| Formula | Space group | Functional | Remark | Effective mass of electrons [m₀] |
|---|---|---|---|---|
| C7H6FN3O4S2 | P1 | r²SCAN+D3(BJ) | doubtful: the cell isn't fully relaxed | 5.39 |